Computed values

With PBEsol, we obtain for Ni_Cr in CrW3 in Fm-3m, No. 225 (sublattice concentration 1/8) a N(E) within ~0.4 eV of EF of 0.629 states/eV per atom.

Calculations on a neutral La vacancy (next to 10 Ge, 4 Pd and 1 Rh) in La2RhPdGe4 in Pm (32-atom cell) with HISS yield a N(E) within ~0.4 eV of EF of 0.371 states/eV per atom.

With r2SCAN, we obtain for neutral V_C (next to 6 Hf) in MoHf4C3N2 in R-3m, No. 166 (30 atoms/cell) a N(E) within ~0.4 eV of EF of 0.293 states/eV per atom.

With PBEsol, we obtain for neutral V_N (site 1 of 2) in Hf8C3N3S2 in P-3m1, No. 164 (48 atoms/cell) a N(E) within ~0.4 eV of EF of 0.307 states/eV per atom.

With r2SCAN, we obtain for AlB2-type yttrium diboride in P6/mmm, No. 191 a N(E) within ~0.4 eV of EF of 0.295 states/eV per atom.

With r2SCAN, we obtain for Mo10W4NbTa in P4/mmm, No. 123 a N(E) within ~0.4 eV of EF of 0.458 states/eV per atom and an energy of mixing ΔE_mix (reference states: NbW2Mo5 and TaW2Mo5, both in space group I4/mmm) of -0.160 meV per atom.

Calculations on Fe_V in spinel VMg2O4 (sublattice concentration 1/4) with MVS yield a N(E) within ~0.4 eV of EF of 0.275 states/eV per atom, a spin polarisation in the vicinity of the Fermi level of 95.11 %, a M_tot per cell of 7 μB and a maximum spin magnetic moment on a single atom of 4.076 μB.

Calculations on Ru_Ir in Zn4Ni2Ir in I4/mmm, No. 139 (sublattice concentration 1/4) with vdW-DF-C09 yield a N(E) within ~0.4 eV of EF of 0.365 states/eV per atom.

With PBEsol, we obtain for L12 AlCu3 in Pm-3m a N(E) within ~0.4 eV of EF of 0.299 states/eV per atom.

With r2SCAN+SOC, we obtain for Co2PdSi2 in P4/mbm a N(E) within ~0.4 eV of EF of 0.513 states/eV per atom.

Calculations on AlCuNiNb in I-4m2, No. 119 with BEEF-vdW yield a N(E) within ~0.4 eV of EF of 0.613 states/eV per atom.

Calculations on Ni6In2N in P4/mmm with r2SCAN+rVV10 yield a N(E) within ~0.4 eV of EF of 0.707 states/eV per atom.

Calculations on neutral O_i in GaCuTa4 in P4/mcc, No. 124 (24 atoms/cell) with HSE06 yield a N(E) within ~0.4 eV of EF of 0.481 states/eV per atom.

With TM, we obtain for Re3P4 in P-1, No. 2 a N(E) within ~0.4 eV of EF of 0.403 states/eV per atom.

With PBEsol, we obtain for a neutral Sr interstitial in SrNi2Ge in P63/mmc (32-atom cell) a N(E) within ~0.4 eV of EF of 0.647 states/eV per atom.

With PBEsol, we obtain for Al8Pt15Sn in Cm, No. 8 a N(E) within ~0.4 eV of EF of 0.308 states/eV per atom.